Calculated properties

β-Si3N4(0001) terminated with 6.0 NH2 and 6.0 NH groups per nm², reaction N-H* + B(NMe2)3 → N-B(NMe2)2* + HNMe2 (first ligand exchange), in-plane supercell area of 1.50 nm² by r²SCAN+rVV10 (remark: charges from the smooth valence density) -> Bader charge of the reacting H atom at the transition state 0.48 e, Bader charge of the reacting B atom at the transition state 2.24 e